DFT results

r²SCAN+rVV10 gives cubic Cs₂TeAt₆ in Fm-3m, No. 225 a ΔE(VB1–VB2) of 0.00 eV.
r2SCAN meta-GGA gives rhombohedral CaY₂SnO₆ in R-3, No. 148 a ΔE(VB1–VB2) of 0.15 eV.
r2SCAN meta-GGA predicts that orthorhombic LiYO₂ in Pnma, No. 62 has a ΔE(VB1–VB2) of 0.00 eV.
r²SCAN+rVV10 predicts that orthorhombic Ba₅As₂OS in Cmc2₁, No. 36 has a ΔE(VB1–VB2) of 0.17 eV.
r2SCAN meta-GGA gives YF3 in Pm-3m a ΔE(VB1–VB2) of 0.00 eV.
r2SCAN meta-GGA predicts that monoclinic KCu₃S₂ in C2/m, No. 12 has a ΔE(VB1–VB2) of 0.04 eV.
r2SCAN meta-GGA predicts that monoclinic MgSn(AsO₄)₂ in C2/m, No. 12 has a ΔE(VB1–VB2) of 0.67 eV.
r2SCAN meta-GGA gives rhombohedral NaZn₄As₃ in R-3m, No. 166 a ΔE(VB1–VB2) of 0.00 eV.
r²SCAN+rVV10 gives orthorhombic La₃Te₄Br in Pnma, No. 62 a ΔE(VB1–VB2) of 0.05 eV.
r²SCAN+U predicts that trigonal AcCoSeO₆ in P312, No. 149 has a ΔE(VB1–VB2) of 0.23 eV.
r2SCAN meta-GGA predicts that Zn2(OH)3Cl in Pnma has a ΔE(VB1–VB2) of 0.03 eV.
r²SCAN+rVV10 predicts that rhombohedral K₂HgCdBr₆ in R3, No. 146 has a ΔE(VB1–VB2) of 0.00 eV.